Computed values

hydroxylated (101) surface of α-cristobalite SiO2, 4.9 OH nm⁻², all single silanols, reaction O-SiCl3* + H2O → O-SiCl2(OH)* + HCl (co-reactant's ligand exchange; following O-H* + SiCl4 → O-SiCl3* + HCl; the grafted Si is bonded to one O of the surface), surface supercell of 1.63 nm² / ωB97M-V//r2SCAN+rVV10 with a CCSD(T) cluster correction (remark: not checked against measurements) / adsorption energy before reaction (negative if bound) -0.68 eV / reaction energy (from the separated reactants to the separated products) -0.34 eV / reaction energy (from the separated reactants to the adsorbed products, before desorption) -0.80 eV / desorption energy of the gaseous product 0.45 eV
Si(111) terminated with one F per outermost Si atom, etch step (*Si)3Si• + CF4(g) → (*Si)3SiF + CF3(g) (the dangling bond taking F from CF4), cell area 1.15 nm² / HSE06-D3(BJ)//r2SCAN+rVV10 with a CCSD(T) cluster correction (remark: not checked against measurements) / adsorption energy before reaction (negative if bound) -0.11 eV / reaction energy (from the separated reactants to the separated products) -0.11 eV / reaction energy (from the separated reactants to the adsorbed products, before desorption) -0.22 eV / desorption energy of the gaseous product 0.11 eV